crystal	space group	method	remark	E_f [eV atom⁻¹]	observed
SnReTe4	P2/m	PET-OMAD-S (machine-learned potential)	doubtful: it relaxed to a cell whose proportions differ from the given one's by over 8%	0.05	-
Ag3Zn2	R-3m	PET-MAD-S 1.6 (machine-learned potential)	-	0.00	-
Mg2Hg3SeTe4	R3m	PET-OMAD-S+D3(BJ) (machine-learned potential)	-	-0.35	-
BaSnF4	P2_1	GGA-PBEsol	doubtful: it includes the strain energy of another functional's geometry	-3.06	-
Cr3AgN	P-4m2	GGA-PBEsol	-	-0.08	-
Ga3As2Sb	C222	GGA-PBEsol	-	-0.23	-
grattarolaite (Fe3PO7)	R3m	GGA-PBEsol	not the ground state	-1.48	-
SnGe	P63/mmc	vdW-DF-cx	doubtful: it includes the strain energy of another functional's geometry	0.15	-
ScBN2	P-6m2	rev-vdW-DF2	-	-0.03	-
HfZr2NbO8	Pmm2	r²SCAN	doubtful: it includes the strain energy of another functional's geometry	-3.42	-
EuCo12C6	R-3m	PBE+U	-	0.09	-
B1 HgTe	-	DFT-LDA	-	-0.20	HgTe (F-43m): formation enthalpy = -7.6 kcal/mol (298 K)
Sc3NbN4	Pm-3m	GGA-PBE	-	-1.84	-
InAlGe	P6_3/mmc	GGA-PBEsol	-	0.16	-
AuAg2In	P3m1	PET-OMat-S (machine-learned potential)	-	0.00	-
Sn3CdHgSe5	Cm	GGA-PBE	-	-0.36	-
InLi3Se2	Cmme	rSCAN	doubtful: it includes the strain energy of another functional's geometry	-0.80	-
HfTa3Al2C2	P3m1	DFT-LDA	doubtful: it includes the strain energy of another functional's geometry	-0.64	-
CuHgS2	P-6m2	DFT-LDA	doubtful: it includes the strain energy of another functional's geometry	-0.02	-
PbCd5Se5Te	Cm	PET-MAD-S 1.6 (machine-learned potential)	-	-0.66	-
Pb2HfTiO6	I4/m	GGA-PBEsol	-	-2.53	-
Nb2CS MAX phase	P6_3/mmc	GGA-PBEsol	-	-0.95	-
Y2O2Se	I4/mmm	DFT-LDA	-	-3.39	-
Ag2Mn2O3	P4_32_12	PBE+U	-	-1.17	-
Zr3SiO8	R-3m	SevenNet-0 (machine-learned potential)	-	-2.86	-
SiGe	P3m1	GGA-PBE	doubtful: it includes the strain energy of another functional's geometry	0.03	-
NbW2RuO8	Cmmm	GGA-PBE	-	-1.94	-
Cd4SSeTe2	Pm	r²SCAN	doubtful: it includes the strain energy of another functional's geometry	-0.51	-
GeSSe	P6_3mc	PET-OMat-S+D3(BJ) (machine-learned potential)	-	-0.24	-
InGa2N2Sb	P3m1	GGA-PBE	-	-0.16	-
MnFePtPd9	P3m1	GGA-PBE	doubtful: it includes the strain energy of another functional's geometry	-0.11	-
B-Ta2O5	-	GGA-PBE	-	-2.85	Ta2O5 (β): formation enthalpy = -489 kcal/mol (powder, 298.15 K, combustion bomb calorimetry)